Formula; Space group; Functional; Result
BaLa5P6; C2/m; r²SCAN+rVV10; "Ba 5d partial density of states at the Fermi level per eV per Ba atom 0.23; La 5d partial density of states at the Fermi level per eV per La atom 0.16; La 4f partial density of states at the Fermi level per eV per La atom 0.13; P 3p partial density of states at the Fermi level per eV per P atom 0.96"
Li2Pd3Al; P-3m1; DFT (r2SCAN); "Pd 4d partial density of states at the Fermi level per eV per Pd atom 0.081; Al 3p partial density of states at the Fermi level per eV per Al atom 0.34"
cubic Mn₈La₂₁C₁₂Sb₇; Fm-3m; DFT (r2SCAN); "La 5d partial density of states at the Fermi level per eV per La atom 0.62; La 4f partial density of states at the Fermi level per eV per La atom 0.055; Mn 3d partial density of states at the Fermi level per eV per Mn atom 0.69; C 2p partial density of states at the Fermi level per eV per C atom 0.090; Sb 5s partial density of states at the Fermi level per eV per Sb atom 0.004; Sb 5p partial density of states at the Fermi level per eV per Sb atom 0.042"
orthorhombic Mo₂WSc; Imm2; DFT (r2SCAN); "Sc 3d partial density of states at the Fermi level per eV per Sc atom 0.57; W 5d partial density of states at the Fermi level per eV per W atom 0.56; Mo 4d partial density of states at the Fermi level per eV per Mo atom 0.77"
rhombohedral PaMn₃Se₆; R3; DFT (r2SCAN); "Mn 3d partial density of states at the Fermi level per eV per Mn atom 0.26; Pa 6d partial density of states at the Fermi level per eV per Pa atom 0.12; Pa 5f partial density of states at the Fermi level per eV per Pa atom 0.41; Se 4p partial density of states at the Fermi level per eV per Se atom 0.39"
cubic InMn₄Hf; F-43m; DFT (r2SCAN); "Hf 5d partial density of states at the Fermi level per eV per Hf atom 0.92; Mn 3d partial density of states at the Fermi level per eV per Mn atom 0.66; In 5s partial density of states at the Fermi level per eV per In atom 0.036; In 5p partial density of states at the Fermi level per eV per In atom 0.26"
triclinic InPt₇Pd₄; P-1; DFT (r2SCAN); "Pd 4d partial density of states at the Fermi level per eV per Pd atom 1.18; Pt 5d partial density of states at the Fermi level per eV per Pt atom 1.41; In 5s partial density of states at the Fermi level per eV per In atom 0.061; In 5p partial density of states at the Fermi level per eV per In atom 0.13"
Ca12MgZn6; Im-3; DFT (r2SCAN); "Ca 3d partial density of states at the Fermi level per eV per Ca atom 0.73; Zn 3d partial density of states at the Fermi level per eV per Zn atom 0.004"